Computed values

Crystal; System; Theory; Remark; Energy of the final state relative to the neutral passivated site alone and a hole at the valence edge of 4H-SiC [eV]
a C dangling bond (backed by three Si) near the interface of SiO2 on the polar faces of 4H-SiC; 0.8 Å into the 4H-SiC from interface 2, the C face, (000-1), of 4H-SiC against SiO2, total charge +1, reaction: C-H → bare C + H in a nearby bond; r²SCAN; "one path at one site in one model; the products have a lower arrangement; the same calculation in HSE06 missed its lab check"; 2.75